Simulation summary

Calculations on a V_O–H complex near the Al2SiO5/GaN(0001) interface (interface 1, GaN (0001) (Ga face)/amorphous Al2SiO5, d = 0.8 Å into the Al2SiO5) with DFT (r2SCAN) (remark: one site in one model; a lower structure may be missing; the passivant doesn't stay bonded at the defect; not checked against measurements) yield a hydrogen binding energy (positive when bound, relative to the free atom) for a charge-conserving reaction at q = +2 of 0.75 eV, an energy released on binding a free H atom when E_F lies at the top of the GaN valence band of 4.20 eV and a H removal energy referenced to the free atom at E_F = (E_c + E_v)/2 of GaN (positive if bound) of 3.02 eV.
Calculations on N on Si's site with added H near the interface of SiO2 on Si0.75Ge0.25(001) strained to Si (3.8 angstroms inside the Si0.75Ge0.25 from interface 1) with HISS (remark: one site in one model; the passivant doesn't stay bonded at the defect; not checked against measurements) yield a hydrogen binding energy (positive when bound, relative to the free atom) for a charge-conserving reaction at q = 0 of 3.15 eV, an energy released on binding a free H atom when E_F lies at the top of the Si0.75Ge0.25 valence band of 3.15 eV, a H removal energy referenced to the free atom at E_F = (E_c + E_v)/2 of Si0.75Ge0.25 (positive if bound) of 3.15 eV and an E_bind(H) (isolated-atom reference, exothermic positive, E_F = E_CBM of Si0.75Ge0.25) of 2.69 eV.
Calculations on an N vacancy with added H near the interface of SiO2 on the polar faces of GaN (5.9 Å into the GaN from interface 2, the N face, (000-1), of GaN against SiO2) with hybrid DFT (HSE06) (remark: one site in one model; an unsure charge correction; the passivant doesn't stay bonded at the defect; its depth differs with its charge; not checked against measurements) yield a hydrogen binding energy (positive when bound, relative to the free atom) for a charge-conserving reaction at q = +3 of 2.49 eV and an energy released on binding a free H atom when E_F lies at the top of the GaN valence band of 3.24 eV.
With DFT (r2SCAN), we obtain for Al replacing In, plus added H, near the interface of an amorphous HfO2 layer on amorphous In2O3 (3.0 Å into the a-In2O3 from interface 1) (remark: one site in one model; its depth differs with its charge; not checked against measurements) an energy gain on capture of a free H atom (positive if bound), Fermi level at the a-In2O3 valence band maximum of 4.91 eV and an E_b(H) at E_F = midgap of a-In2O3 (vs. free H atom, E_b > 0 means bound) of 4.35 eV.
With HISS, we obtain for Mg on Ga's site with added H near the interface of amorphous Al2O3 on β-Ga2O3(-201) (2.2 Å from interface 1 on the β-Ga2O3 side) (remark: one site in one model; its depth differs with its charge; not checked against measurements) a hydrogen binding energy (positive when bound, relative to the free atom) for a charge-conserving reaction at q = 0 of 5.15 eV, a binding energy (positive if bound) relative to a free H atom (Fermi level at the VBM of β-Ga2O3) of 5.15 eV, a binding energy (positive if bound) relative to a free H atom (Fermi level at mid-gap of β-Ga2O3) of 4.00 eV and a binding energy (positive if bound) relative to a free H atom (Fermi level at the CBM of β-Ga2O3) of 1.32 eV.
Calculations on Al_Si + H near the 4H-SiC/SiO2 interface (polar faces) (3.2 Å into the 4H-SiC from its (0001) silicon-face interface with SiO2 (interface 1)) with HISS (remark: one site in one model; not checked against measurements) yield a hydrogen binding energy (positive when bound, relative to the free atom) for a charge-conserving reaction at q = 0 of 3.27 eV, an E_bind relative to an isolated H atom (Fermi energy at the 4H-SiC VBM, positive for exothermic binding) of 3.27 eV, an energy cost of removing the bound H as a free atom with E_F at mid-gap of 4H-SiC of 1.64 eV and a binding energy relative to an isolated H atom with the Fermi level at the conduction band minimum of 4H-SiC (positive = bound) of -0.19 eV.
With HISS, we obtain for a dangling bond on a Ge atom back-bonded to three Ge atoms, with H added, near the interface between GeO2 and Ge(001) (Ge side of interface 1, d = 0.8 Å) (remark: one site in one model; a lower structure may be missing; not checked against measurements) a hydrogen binding energy (positive when bound, relative to the free atom) for a charge-conserving reaction at q = 0 of 3.15 eV, a hydrogen binding energy referenced to the free atom for a Fermi level at the germanium valence band edge (positive when bound) of 3.15 eV, a H binding energy with respect to the isolated atom, Fermi energy at the centre of the Ge band gap (positive if binding is favourable) of 3.00 eV and a binding energy E_b with respect to a free H atom (E_F at the Ge CBM, E_b > 0 if bound) of 2.54 eV.
Calculations on F on N's site with added H near the interface of Al2O3 on GaN(0001) (4.7 Å into the GaN from interface 1, the Ga face, (0001), of GaN against Al2O3) with DFT (r2SCAN) (remark: one site in one model; its depth differs with its charge; not checked against measurements) yield a hydrogen binding energy (positive when bound, relative to the free atom) for a charge-conserving reaction at q = +2 of 0.16 eV and an energy released on binding a free H atom when E_F lies at the top of the GaN valence band of 2.13 eV.
With hybrid DFT (HSE06), we obtain for F on N's site with added H near the interface of Si3N4 on the polar faces of GaN (Ga-face GaN(0001)/Si3N4, interface no. 1, 1.2 Å on the GaN side) (remark: one site in one model; its depth differs with its charge; not checked against measurements) a hydrogen binding energy (positive when bound, relative to the free atom) for a charge-conserving reaction at q = +2 of 1.63 eV, an energy released on binding a free H atom when E_F lies at the top of the GaN valence band of 3.98 eV and a H removal energy referenced to the free atom at E_F = (E_c + E_v)/2 of GaN (positive if bound) of 2.37 eV.
With hybrid DFT (HSE06), we obtain for the H-decorated V_O near the interface between the (001) face of monoclinic HfO2 and amorphous SiO2 (defect depth 0.8 Å from interface 2, host m-HfO2) (remark: one site in one model; includes a wider rearrangement of the stack; not checked against measurements) a hydrogen binding energy (positive when bound, relative to the free atom) for a charge-conserving reaction at q = -1 of 3.44 eV and a binding energy (positive if bound) relative to a free H atom (Fermi level at the CBM of monoclinic HfO2) of 3.44 eV.
With hybrid DFT (HSE06), we obtain for V_O with added H near the a-HfO2/a-Al2O3 interface (5.0 Å into the a-Al2O3 from interface 1) (remark: one site in one model; the defect moves or rebonds away from this site; an unsure charge correction; a lower structure may be missing; the passivant doesn't stay bonded at the defect; not checked against measurements) a hydrogen binding energy (positive when bound, relative to the free atom) for a charge-conserving reaction at q = +2 of -0.72 eV.
With HISS, we obtain for N replacing O, plus added H, near the interface of an amorphous Al2O3 layer on amorphous InGaZn4O7 (2.2 Å into the a-InGaZn4O7 from interface 1) (remark: one site in one model; includes a wider rearrangement of the stack; the passivant doesn't stay bonded at the defect; an unsure charge correction; its depth differs with its charge; not checked against measurements) an energy gain on capture of a free H atom (positive if bound), Fermi level at the a-InGaZn4O7 valence band maximum of 5.23 eV.
With DFT (r2SCAN), we obtain for a near-interface V_O–H defect in the o-Hf0.5Zr0.5O2(100)/a-Al2O3 stack (0.7 Å into the a-Al2O3 from interface 1) (remark: one site in one model; a lower structure may be missing; the passivant doesn't stay bonded at the defect; not checked against measurements) a hydrogen binding energy (positive when bound, relative to the free atom) for a charge-conserving reaction at q = +2 of 0.82 eV.
With DFT (r2SCAN), we obtain for N on O's site with added H near the interface of amorphous HfO2 on amorphous In3GaZn2O8 (2.6 Å into the amorphous In3GaZn2O8 from interface 1) (remark: one site in one model; includes a wider rearrangement of the stack; its depth differs with its charge; the passivant doesn't stay bonded at the defect; not checked against measurements) a hydrogen binding energy (positive when bound, relative to the free atom) for a charge-conserving reaction at q = +4 of 2.90 eV and a hydrogen binding energy (positive when bound, relative to the free atom) for a charge-conserving reaction at q = +3 of 3.48 eV.
With hybrid DFT (HSE06), we obtain for N on Si's site with added H near the interface of pseudomorphic Si0.5Ge0.5 on Si(001) (Si side of interface 1, d = 3.1 Å) (remark: one site in one model; not checked against measurements) a hydrogen binding energy (positive when bound, relative to the free atom) for a charge-conserving reaction at q = 0 of 2.93 eV, an energy released on binding a free H atom when E_F lies at the top of the Si0.5Ge0.5 valence band of 2.93 eV, a H removal energy referenced to the free atom at E_F = (E_c + E_v)/2 of Si0.5Ge0.5 (positive if bound) of 2.93 eV and an E_bind(H) (isolated-atom reference, exothermic positive, E_F = E_CBM of Si0.5Ge0.5) of 2.56 eV.
With DFT (r2SCAN), we obtain for an O vacancy with added H near the interface of amorphous Al2O3 on amorphous SiO2 (5.2 Å into the amorphous Al2O3 from interface 1) (remark: one site in one model; includes a wider rearrangement of the stack; its depth differs with its charge; not checked against measurements) a binding energy E_b referenced to an isolated H atom, positive for a bound state, for the Fermi level at the conduction band minimum of amorphous Al2O3 of 2.52 eV.